Calculated properties

crystal  symmetry  system  method  remark  result
amorphous In-Zn-O with In:Zn = 2:1  -  O atom (bonded to 3 In and 1 Zn; to 1 In and 2 Zn without the defect; 2.68 Å from the defect) at an O vacancy with one H 3.7 Å away (charge -1; as H on metal; the missing O was bonded to 1 In and 2 Zn; the metals nearest to the vacant site are Zn at 1.7 Å, In at 1.8 Å, Zn at 1.8 Å, Zn at 3.0 Å and In at 3.4 Å)  LAK on r2SCAN geometries  such values missed their lab check; a learned potential made the glass; it may ionize in a larger cell; metals trap two of the electrons, and in HSE06 such forms are almost never as stable as charge +1; the sign means little, as η is near 1  ¹⁷O quadrupolar coupling constant C_Q -1.83 MHz
bare (111)-oriented Ir  -  gain peak (mostly the C-C stretch of CH3 bonded to C) in the infrared difference spectrum (after less before, reacting groups only, field normal to the surface, 20 cm-1 line width) of the step Pt(MeCp)Me3 → Pt(MeCp)Me2* + Me*, supercell cross-section 1.0 nm²  r2SCAN+rVV10  not checked against measurements; other bonds also changed, which the equation doesn't show; the product may have lower forms  increase in I_IR per cell, reported as one line of the same peak amplitude 6.6 km/mol
2H-aluminium nitride  -  V_N-Ca_Al, charge +1, spin 1/2, about Cs symmetry, nucleus: Ca with 4 N at 2.19 to 2.87 Å, part of the defect, 3.11 Å from the atom with the most spin  PBEsol on HSE06 geometries  the isotropic part lacks core polarization  ⁴³Ca Fermi contact coupling -48.1 MHz; anisotropic ⁴³Ca hyperfine constant b (A∥ = a + 2b) -6.72 MHz
HCl-induced rupture of the Zn–O bond of Zn(OH)(H2O)2–OSn(OH)3 in aqueous medium (cluster representing an oxide of In, Ga, Zn or Sn, like IGZO or ITO)  -  route starting with metal binding of the new group, in 1 M pre-associated etchant with 3 extra explicit solvent waters  LC-ωPBE-D3(BJ)/SMD//B3LYP-D4  this method missed its lab check; includes the metal's uptake of water; the metal may hold too few waters; forms with a further bridge, which can be much lower, were left out  reactant-complex free energy at 25 °C, referenced to the free reactants -131.2 kJ/mol; Gibbs energy of activation Δ‡G for TS1 measured from the isolated reactants (formation of the Zn-Cl bond, 25 °C) -129.0 kJ/mol; intermediate free energy referenced to the free reactants (bond not yet broken, entering group other than water bonded to the metal, 25 °C) -154.8 kJ/mol; Gibbs energy of the Zn–O cleavage transition state (TS2) at 25 °C measured from the reactants at infinite separation -122.7 kJ/mol
oxygen vacancy (V_O) close to the interface of indium-terminated InP(001) with HfO2  -  1.2 Å into the amorphous HfO2 from interface 1, the upper cation-terminated (001) face of InP against HfO2, at a site bonded to 2 Hf + 1 In, Fermi level at the VBM of InP, against O2 molecules  HSE06 hybrid DFT  one site in one model; a nearby site is lower; a lower state of another sort isn't counted; a lower structure may be missing; not checked against measurements  ΔH_f (q = +2) 2.21 eV
purple gold  Fm-3m  freestanding 3.12 nm (111) film, 27 atomic layers, Al termination top and bottom, bulk-truncated d_12(Al–Au) = 0.87 Å  r2SCAN meta-GGA  not checked against measurements  energy ΔE above the bulk crystalline phase (T = 0 K) 0.089 eV/atom; surface excess energy based on nominal area at 0 K 1.23 J m⁻²
amorphous In-Ga-Zn oxide (In:Ga:Zn = 1:4:1)  -  In atom (with a share of the trapped electrons; neighbours O at 2.16, 2.16 and 2.17 Å; nearest metal Zn at 2.63 Å; 4.05 Å from the defect) at an O vacancy holding one H (charge -1; as H on metal; the missing O was bonded to 1 In, 1 Ga and 1 Zn; nearest metals Ga at 1.7 Å, In at 2.0 Å, Zn at 2.2 Å, Ga at 3.2 Å and Ga at 3.7 Å)  HSE06 ΔSCF on r2SCAN geometries  not checked against measurements; a learned potential made the glass; metals trap two of the electrons, and in HSE06 such forms are almost never as stable as charge +1; without the cell's charged background, about 0.2 eV higher per unit of positive charge  In 3d XPS binding energy shift vs. the mean over In atoms in the defect-free film -0.80 eV
MoF6* dissociation to MoF5* + F* on Al/Mo(321) with 5.4 Al atoms/nm²  -  cell cross-section 1.11 nm^2  optB88-vdW//rev-vdW-DF2  the same calculation in rev-vdW-DF2 missed its lab check on clean surfaces' barriers  transition-state energy relative to the adsorbed reactant 0.02 eV; TS energy vs. gas-phase reactant -3.53 eV
HfB2  P6/mmm  AlB2-type structure, in tension along [2-1-10], other stresses relaxed  r2SCAN meta-GGA  past the first instability in r2SCAN  elastic strain energy per atom under a tensile strain of 12.5% 215.7 meV/atom; elastic strain energy per atom under a tensile strain of 15% 294.0 meV/atom; elastic strain energy per atom under a tensile strain of 17.5% 378.5 meV/atom; elastic strain energy per atom under a tensile strain of 20% 467.1 meV/atom; elastic strain energy per atom under a tensile strain of 22.5% 558.3 meV/atom; elastic strain energy per atom under a tensile strain of 25% 650.3 meV/atom
amorphous InGaZnO_x (In/Ga/Zn molar ratio 1/3/6)  -  Ga atom (with a share of the trapped electrons; neighbours O at 1.86, 1.87 and 1.96 Å; nearest metal Zn at 2.46 Å; 1.39 Å from the defect) at an O vacancy (charge 0; the missing O was bonded to 1 Ga and 3 Zn; nearest metals Ga at 1.4 Å, Zn at 1.7 Å, Zn at 1.8 Å, Zn at 2.5 Å and Zn at 3.5 Å)  LAK ΔSCF on r2SCAN geometries  not checked against measurements; a learned potential made the glass  Ga 2p XPS binding energy shift vs. the mean over Ga atoms in the defect-free film -0.78 eV
amorphous InGaZnO_x (In/Ga/Zn molar ratio 4/1/1)  -  Ga atom (bonded to 5 O at 1.86 to 1.98 Å), defect-free, melt-quenched sample 7  HSE06 on r2SCAN geometries  such values missed their lab check; a learned potential made the glass  ⁷¹Ga quadrupole coupling C_Q (eQV_zz/h) 10.8 MHz
amorphous In-Ga-O with In:Ga = 2:1  -  In atom (bonded to 6 O; 3.85 Å from the defect) at interstitial H (charge -1; as H on metal; nearest metals In at 1.8 Å, In at 1.9 Å, In at 2.9 Å, In at 3.0 Å and Ga at 3.7 Å)  LAK on r2SCAN geometries  such values missed their lab check, which had only other elements; a learned potential made the glass; usually not the lowest form at this charge  QCC C_Q for In-115 188 MHz
Cu  Fm-3m  randomly placed Cl atoms on Cu sites, 5.8 per 100 lattice sites  r2SCAN on PBEsol geometries  -  N(E_F) 0.26 states/(eV atom)
gaseous ZrF(NH2)  -  name: amidofluorozirconium  binary-encounter-Bethe (BEB) theory on G0W0 levels//ωB97X-D3(BJ)  not checked against measurements; a ground state's spin is unsure  electron collisional ionisation rate coefficient in a Maxwellian plasma with kT_e = 2 eV 1.3e-15 m³/s; electron collisional ionisation rate coefficient in a Maxwellian plasma with kT_e = 3 eV 6e-15 m³/s; electron collisional ionisation rate coefficient in a Maxwellian plasma with kT_e = 5 eV 2.4e-14 m³/s; electron collisional ionisation rate coefficient in a Maxwellian plasma with kT_e = 10 eV 8.8e-14 m³/s
interstitial O near the interface of amorphous HfO2 on amorphous InGaZn4O7  -  4.0 Å into the amorphous InGaZn4O7 from interface 2, bonded to 1 O at charge +2, bonded to 4 Zn at charge -2  r2SCAN meta-GGA  one site in one model; the same calculation in HSE06 missed its lab check  effective U for charge state -1 -0.17 eV
hydroxylated α-Al2O3(0001) (15.3 bridging OH/nm²)  -  band of the skeletal bend at C bonded to O and Ru (mixed with the skeletal bend at Ru bonded to six C and O; the 2nd highest in wavenumber of 3 such; 2 modes per cell) at the reacting site after the step Ru(dmbd)(CO)3 → Ru(dmbd)(CO)2* + CO (dmbd = 2,3-dimethylbutadiene), supercell cross-section 1.4 nm²  DFT (PBEsol)  not checked against measurements; the product may have lower forms; less sure, as it couples to atoms that were held  IR band intensity per simulation cell (electric field along the surface normal) 1.6 km/mol
•In≡P2O dangling bond with an added F, near the Al2O3/InP(001) interface with In termination  -  0.3 Å inside InP from interface 2, where its bottom cation-terminated (001) surface meets Al2O3  r2SCAN meta-GGA  one site in one model; shallow levels aren't counted; a lower structure may be missing; the passivant also bonds to other atoms  stable charge state for E_F from E_V to E_C in InP 0.00 e
substitutional I at the Ni site 3.3 Å below the Ni/Si-terminated NiSi(010) surface  -  b < a < c setting  RPBE on rescaled rev-vdW-DF2 geometries  the same calculation in rev-vdW-DF2 missed its lab check on pure metals; metastable, as a structure with a displaced host atom lies over 1 eV lower  energy to replace nickel with iodine, using ferromagnetic solid nickel and gas-phase HI minus ½ H2 as reservoirs 6.23 eV
reaction Ni(tmeda)Cl2* → Ni(tmeda)Cl* + Cl* on Al/Ni-terminated NiAl(110) precovered with 6.1 Cl per nm²  -  1.64 nm² cell, tmeda: tetramethylethylenediamine  harmonic transition-state theory on optB88-vdW//rev-vdW-DF2  the same calculation in rev-vdW-DF2 missed its lab check on clean surfaces' barriers; the barrier may be too high, as the path starts above the reactants' lowest state; the layer rearranges into a higher form than its reference, and a lower one may exist; the search may have missed a lower arrangement of the layer; any barrier to entering the layer is left out; no saddle was found on the path; may be too fast, as any rise to the separated fragments isn't counted  common logarithm of the reaction probability per surface collision from the gas phase at 300 °C, layer blocking not included 0.0
baddeleyite (zirconium oxide)  -  Ta_Zr-N_O, charge +1, spin 1/2, on the O site with 3 Zr at a mean 2.09 Å, about C1 symmetry, nucleus: Zr with 6 O at 2.03 to 2.26 Å and 1 N at 2.25 Å, 2.25 Å from the atom with the most spin  DD-PBE0 on HSE06 geometries  not checked against measurements; this charge is never the stable one  ⁹¹Zr quadrupole coupling constant C_Q -25.7 MHz
near-interface O interstitial at Al2SiO5 on GaN(0001)  -  3.1 Å into the amorphous Al2SiO5 from interface 2, the N face, (000-1), of GaN against Al2SiO5, bonded to 1 Al + 1 O at charge +1, bonded to 1 Al + 1 Si at charge -2, Fermi level at the VBM of GaN, against O2 molecules  HSE06 hybrid DFT  one site in one model; the defect moves or rebonds away from this site; not checked against measurements  ΔH_f (q = -1) 2.95 eV
SF6 on the fluorinated rutile SnO2(110) surface carrying 4.7 terminal and 4.7 bridging F atoms per nm²  -  molecularly adsorbed at 0.78 per nm²  r2SCAN+rVV10  -  E_def,surf 0.00 eV; adsorbate deformation energy 0.00 eV; ΔE_int of the deformed adsorbate and slab -0.31 eV; non-local van der Waals contribution to the adsorption energy -0.23 eV
titanium  P6_3/mmc  freestanding 1.78 nm (10-10) film, slab of 14 atomic layers cleaved to leave Ti 0.85 Å above the underlying plane on each face  r2SCAN meta-GGA  magnetic here, unlike the bulk, perhaps spuriously; functionals differ widely on its moments; the density wasn't fully converged; its bands differ slightly from the self-consistent ones  N(E_F) 0.897 states/(eV atom)
zinc-blende gallium(III) phosphide  F-43m  interstitial bromine (Br_i) diffusion, path: the lowest for long-range travel, charge +1  r2SCAN meta-GGA  not checked against measurements  lowest principal value of the migration dipole tensor, P_saddle − ⟨P_ground⟩ with the ground state averaged over its orientations (positive when it dilates the lattice) -1.8 eV; intermediate principal component of the activation elastic dipole, saddle point minus orientation-averaged ground state (positive if it expands the crystal) 0.4 eV; highest principal value of the activation elastic dipole tensor (saddle point minus orientation-averaged ground state, positive for expansion) 8.3 eV
H interstitial near the amorphous Al2O3/monolayer MoS2 interface  -  1.0 Å inside a-Al2O3 from interface 1, coordinated by 1 O (q = +1) or 1 S (q = -1)  r2SCAN+rVV10  one site in one model; one charge is only metastable; not converged with the cell's size; its depth differs with its charge; the same calculation in HSE06 missed its lab check  thermodynamic charge transition level ε(+1/-1) relative to the valence band maximum of monolayer MoS2 2.39 eV
beta-Si3N4  P63/m  Mg on Si's site next to Si on N's site, on the N site with 3 Si neighbours at a mean 1.73 Å, net spin 0 μB at charge +1 and 1 μB at charge 0  DD-r2SCAN  from an extrapolated curve; such barriers missed their lab check, and real ones can be far lower  ΔE_b for electron capture, q = +1 (classical, from potential energy curves along the configuration coordinate) 1.94 eV
amorphous Ga-Zn oxide (Ga:Zn = 1:2)  -  O atom (neighbours Zn at 1.81 Å (which has 3 O), Ga at 1.86 Å (4 O), Zn at 1.99 Å (4 O); 2.44 Å from the defect) at an O vacancy (charge +2; the missing O was bonded to 1 Ga and 3 Zn; nearest metals Ga at 2.1 Å, Zn at 2.4 Å, Zn at 2.4 Å, Zn at 2.6 Å and Zn at 3.3 Å)  r2SCAN ΔSCF  not checked against measurements; a learned potential made the glass; includes a lasting rearrangement of the glass; without the cell's charged background, about 0.2 eV higher per unit of positive charge  O 1s XPS binding energy shift vs. the mean over O atoms in the defect-free film -0.42 eV
Nb(110) (clean surface)  -  ordered monolayer of the carboxylic acid C11H5F17O2 (R-COOH → RCOO* + ½ H2, R = 1H,1H,2H,2H-perfluorodecyl), 3.72 × 10¹⁴ molecules/cm², 2 per cell  BEEF-vdW on rev-vdW-DF2 geometries  this kind of calculation missed its lab check; such changes were mostly too negative; a carboxylate has bent over, and binds through its carbon too  change in work function after coating (Δφ) 1.21 eV
(101)-oriented α-cristobalite SiO2 with surface concentrations of 2.4 × 10¹⁴ OSi(CH3)3/cm² and 2.4 × 10¹⁴ OH/cm²  -  surface C atom (bonded to 3 H, and to N of the adsorbate; 1.0 Å below the adsorbate-free surface's top heavy atom) beside reacted NH (turned into CH4N (with CH3 from the slab, on Si)), adsorbed at a surface density of 0.61 × 10¹⁴ per cm²  r2SCAN on r2SCAN+rVV10 geometries  one of several forms of this termination; other products may be lower  Bader effective charge of carbon in the ground state 0.37 e; Bader charge of C with the core hole (hole charge included) -0.74 e
GaN(10-10) + 12.2 H/nm² (adsorbed on the bare surface)  -  0.99 nm^2 surface supercell  r2SCAN+rVV10  from a provisional projection  average ICOHP of the H-Ga bonds for added H coordinated to 1 Ga -6.08 eV; avg. H-Ga bond order from ICOBI, added H on 1 Ga 0.87
non-crystalline HfO2 layer over a non-crystalline In3GaZn2O8 underlayer  -  O atom (bonded to 2 Zn at 1.97 to 2.04 Å, 1 Hf at 2.09 Å and 1 In at 2.17 Å; 2.1 Å from the defect's centre; 1.2 Å into the amorphous In3GaZn2O8 from the interface) at an O vacancy with added NH (charge +6; 0.7 Å into the amorphous In3GaZn2O8 from the interface) in a stack  PBEsol ΔSCF on HSE06 geometries  atoms' shifts narrowly missed their lab check; one small model of the interface; includes a wider rearrangement of the stack; atoms move off their sites; the passivant doesn't stay bonded at the defect; a lower structure may be missing  ΔBE (O 1s, same atom, with defect minus without) 0.74 eV; O 1s binding-energy shift excluding final-state screening, vs. the same atom with no defect 0.71 eV; final-state term of ΔE_B(O 1s) relative to the same atom in the defect-free model 0.03 eV
diamond cubic elemental silicon  -  Au_Si-Al_Si, ground-state structure at each charge state q  HSE06 hybrid DFT  -  relaxation volume at charge -1, Fermi level at the top of the valence band 7.1 Å3; defect relaxation volume in charge state -1 at E_F = E_CBM 9.9 Å3; min. slope of formation energy vs. (001) biaxial tensile strain across orientational variants of the defect, q = -1, E_F = VBM -97 meV/%; upper bound over defect orientations of the formation energy change per unit tensile biaxial strain in the (001) plane, charge -1, Fermi level at VBM -33 meV/%; dE_f/dε for uniaxial stress ∥ [110] (ε > 0 in tension, q = -1, E_F = E_VBM, min. over orientations) -124 meV/%; maximum strain derivative of the defect formation energy over orientations, uniaxial tension along [110], charge state -1, Fermi level at the VBM 33 meV/%